{"compound": "orthorhombic Mo₂B₃", "space_group": "No. 63", "method": "r2SCAN meta-GGA", "volume per atom [Å³ per atom]": 9.3}
{"compound": "Ca5Pd2Sn", "space_group": "I4/mcm", "method": "r2SCAN meta-GGA", "volume per atom [Å³ per atom]": 28.0}
{"compound": "monoclinic BaAlUO₅", "space_group": "No. 15", "method": "r2SCAN+U", "volume per atom [Å³ per atom]": 15.9}
{"compound": "ScZnIn", "space_group": "P63/mmc", "method": "r2SCAN meta-GGA", "volume per atom [Å³ per atom]": 19.8}
{"compound": "orthorhombic TiPd₂", "space_group": "No. 71", "method": "r2SCAN meta-GGA", "volume per atom [Å³ per atom]": 15.2}
{"compound": "trigonal UH₂I₂", "space_group": "No. 164", "method": "r2SCAN+rVV10", "volume per atom [Å³ per atom]": 21.1}
{"compound": "La2Mg3Ni2In", "space_group": "Cm", "method": "r2SCAN meta-GGA", "volume per atom [Å³ per atom]": 22.2}
{"compound": "Nb2Rh2InBi", "space_group": "I-42d", "method": "r2SCAN meta-GGA", "volume per atom [Å³ per atom]": 20.1}